First-principles data

orthorhombic K4Au2BiSb in Amm2, no. 38 | r2SCAN+rVV10 | hole effective mass along the a axis 1.2 m_0 | hole effective mass along the c axis 1.5 m_0 | mh* along b 2.2 m_0
monoclinic KLiCd3O4 in Cm, no. 8 | r²SCAN | mh* along b 2.3 m_0 | hole effective mass along the c axis 3.4 m_0 | effective hole mass mh along the reciprocal axis a* 4.7 m_0
NpPuO5 in C2/c | r²SCAN | effective hole mass along a direction tilted 2° from the c axis 3.1 m_0 | mh* along b 3.3 m_0 | hole mass 2° off the bc-plane normal 9.2 m_0
tetragonal SnGe2As4 in P-42m, no. 111 | r2SCAN+rVV10 | hole effective mass in the ab plane 0.32 m_0 | hole effective mass along the c axis 0.45 m_0
RbZn4Sb3O12 in R3 | r²SCAN | hole effective mass in the ab plane 6.4 m_0 | hole effective mass along the c axis 17 m_0
triclinic EuB2O4Cl in P-1, no. 2 | r²SCAN | effective mass of holes at 7° to the ac-plane normal 2.0 m_0 | hole effective mass along the a axis 16 m_0
triclinic CaC2O4·3H2O in P-1, no. 2 | r2SCAN+rVV10 | hole eff. mass (13° from [01−1]) 12 m_0 | hole eff. mass (19° from [011]) 28 m_0
monoclinic CsPrTiSe4 in P2_1/m, no. 11 | r2SCAN+rVV10 | mh* along b 0.42 m_0 | mh at 4° to [100] 1.8 m_0 | hole effective mass at 4° from the c* axis 7.5 m_0
orthorhombic Ca2Fe2O5 in Ima2, no. 46 | r2SCAN+U | hole effective mass along the c axis 0.41 m_0 | mh* along b 0.60 m_0
orthorhombic La2Al4O9 in Pbam, no. 55 | r²SCAN | hole effective mass along the a axis 3.3 m_0 | mh* along b 9.6 m_0 | hole effective mass along the c axis 10 m_0
monoclinic Ba2Cr2Ti4O13 in C2/m, no. 12 | r2SCAN+U | hole effective mass along the c axis 9.7 m_0 | effective hole mass mh along the reciprocal axis a* 45 m_0
Na2TmYTe4 in P2/m | r2SCAN+rVV10 | hole effective mass along the a axis 0.38 m_0 | mh* along b 0.38 m_0 | hole effective mass perpendicular to the ab plane 2.5 m_0